Q: What does HSE06 give for a N–Y defect pair (N_i–Y_Al) in w-aluminum nitride (charge +1, spin 1, about C1 symmetry, nucleus: Al with 5 N at 1.85 to 2.30 Å, 2.3 Å from the atom with the most spin)?
A: The quadrupole coupling eQVzz/h of ²⁷Al is 17.4 MHz, the field-gradient asymmetry η is 0.21, the net spin on the atom (in its Voronoi cell) is 0.020 electrons, the net s spin on the atom (in its PAW sphere) is 0.001 electrons, the net p spin on the atom (in its PAW sphere) is 0.002 electrons and the net d spin on the atom (in its PAW sphere) is 0.010 electrons.